r2SCAN run on intermetallic YSc₄Pd₅ [No. 123] finished: reflectance (450 nm) = 28 %, reflectance (550 nm) = 42 %, reflectance (633 nm) = 59 %, reflectance (650 nm) = 62 %
r2SCAN run on Rb₂Hf₃OF₁₂ [No. 166] finished: quadrupole coupling size (O) = 0.188 MHz, highest NQR line (O) = 0.056 MHz
r2SCAN run on Pt2GaBi [P21/m] finished: quadrupole coupling size (Bi) = 24.8 MHz, highest NQR line (Bi) = 4.11 MHz
HSE06 run on sodium thallium aluminum fluoride (NaTl₂AlF₆) [No. 166] finished: calculated band gap = 5.96 eV
r2SCAN run on La5Ni6In11 [Cmmm] finished: resistivity times mean free path along worst axis = 84.1 ×10⁻¹⁶ Ω m²
r2SCAN run on intermetallic Cu₇Ag [No. 139] finished: colour CIELAB (L*) = 86, colour CIELAB (a*) = 1, colour CIELAB (b*) = 8, colour CIELAB (C*) = 8
r2SCAN run on sodium lanthanum indium fluoride (Na₂LaInF₈) [No. 47] finished: formation energy = -3.41 eV/atom
r2SCAN run on magnesium niobium palladium antimonide (Mg₂NbPd₃Sb₃) [No. 9] finished: mean electron effective mass = 1.30 m_e
r2SCAN run on C15 Laves phase CeMg₂ finished: interband ε2 (0.5 eV) = 86, interband ε2 (0.75 eV) = 64, interband ε2 (1 eV) = 46, interband ε2 (1.25 eV) = 31, interband ε2 (1.5 eV) = 23, interband ε2 (2 eV) = 13
r²SCAN + spin-orbit coupling run on intermetallic FePdPt₂ [No. 123] finished: magnetic anisotropy constant = 11.2 MJ/m³, magnetic anisotropy energy = 4.0 meV per magnetic atom, magnetic anisotropy field = 34 T, magnetic hardness parameter = 4.52, bound on the energy product = 136 kJ/m³, spin magnetisation = 0.83 T
r²SCAN+rVV10 run on I₂Cl [No. 5] finished: volume = 37.3 Å³/atom
r2SCAN run on Ca4RhAu2 [R-3m] finished: field gradient Vzz (Rh) = 0.73 ×10²¹ V/m², field gradient's asymmetry (Rh) = 0.00
r2SCAN run on intermetallic YPd₂Cu [No. 139] finished: formation energy = -0.62 eV/atom
HSE06 run on FrBCl₄ [No. 31] finished: calculated least direct gap = 6.84 eV, calculated band gap with spin-orbit coupling = 6.76 eV, calculated least direct gap with spin-orbit coupling = 6.83 eV
r²SCAN+rVV10 run on Ba3SbO [Pm-3m] finished: states at Fermi level with spin-orbit coupling = 0.51 per eV per atom
r²SCAN + spin-orbit coupling run on TaMn2Pt [P4/mmm] finished: magnetic anisotropy constant = -1.72 MJ/m³, magnetic anisotropy energy = -0.32 meV per magnetic atom, spin magnetisation = 0.98 T